First-principles data

Within r2SCAN, Zr₄Sb₂O (I4/mmm) is found to have a bulk modulus of 129 GPa.
CsTi6C4O4 (P21/m) was studied in r2SCAN, where its mass density equals 4.62 g/cm3, its E_coh equals 6.64 eV/atom and its DOS at the Fermi level equals 0.127 per eV per atom.
a (0001)-oriented BaMg₂N₂ surface (P3̄m1) was studied in r2SCAN, where its surface energy per unit area equals 0.67 J/m^2.
Within r2SCAN+rVV10, a (010)-oriented HgBe₂Te₃ surface (Cc) is found to have a surface energy per unit area of 0.41 J/m^2.
Within r2SCAN, Y₃Ge₄ (Cmcm) is found to have a bulk modulus of 80 GPa.
The (100) surface of Fe5Al2Ge (P4/nmm) was studied in r2SCAN (remark: perhaps lowered by a distortion), where its surface energy per unit area equals 1.33 J/m^2.
a (101̄0)-oriented YZn₃P₃ surface (P6₃/mmc) was studied in r2SCAN, where its surface energy per unit area equals 0.66 J/m^2.
SrTeO₄ (Pbcn) was studied in r2SCAN, where its formation enthalpy equals -1.96 eV/atom.
a (001)-oriented La₄Bi₃Te surface (I4/mmm) was studied in RPBE (remark: on the La2BiTe side of (001), next to Bi and La, at a higher saddle than the lowest, with the bond at 1.28 Å), where its E_TS for N₂ dissociation in RPBE equals 2.37 eV.
Li₁₈Zr₉AsN₁₇ (P3m1) was studied in r2SCAN, where its modulus of elasticity in shear equals 100 GPa and its tensile modulus equals 236 GPa.
AgHgCdGaS₄ (Pc) was studied in r2SCAN, where its electronic contribution to the dielectric constant from r2SCAN equals 6.49.
ZnBe₂S₃ (Cmc2₁) was studied in r2SCAN+rVV10, where its volume equals 15.8 A^3/atom.
Within r2SCAN, Ga₈Al₇Ge₂SiAs₁₄ (Fmm2) is found to have a bulk modulus of 73 GPa.
Within r2SCAN+rVV10, MoTe₂O₇ (Pmn2₁) is found to have an E_exf per unit area of 36.7 meV/Å^2.
a (100)-oriented Pd₂ZnSi surface (P2₁) was studied in r2SCAN, where its workfunction equals 4.69 eV.
ZrSb₃ (P2₁/m) was studied in r2SCAN+D4, where its net magnetization equals 0.00 μB/atom.
Pa2GeO6 (P-1) was studied in r2SCAN, where its mass density equals 8.17 g/cm3, its energy relative to the most stable decomposition products equals 89 meV per atom and its E_coh equals 6.95 eV/atom.
Within r2SCAN+D4, La₃Ge₂C₁₂ (P3̄m1) (spin polarization neglected) is found to have a volume of 14.6 A^3/atom.
ZnSnP2 (P-3m1) was studied in r2SCAN+rVV10, where its γ (most stable face and termination) equals 0.21 J/m^2 and its WF of the most easily formed facet in its most stable termination equals 5.99 eV.
Within r2SCAN, BeGaAlGeN₄ (Pc) is found to have a formation enthalpy of -0.93 eV/atom.
Within HSE06, Ca₉Y₂O₁₂ (Cmcm) is found to have a volume of 13.9 A^3/atom.
Within r2SCAN, LiBa3AlSb2Se2 (P2/m) is found to have a modulus of elasticity in shear of 24 GPa and a tensile modulus of 59 GPa.
CsNb₃O₆ (P6₃/mcm) was studied in r2SCAN, where its modulus of elasticity in shear equals 38 GPa and its tensile modulus equals 99 GPa.
Within r2SCAN, Tb₂MgNi₉Cu₃B₃ (R3̄m) is found to have a volume of 12.1 A^3/atom.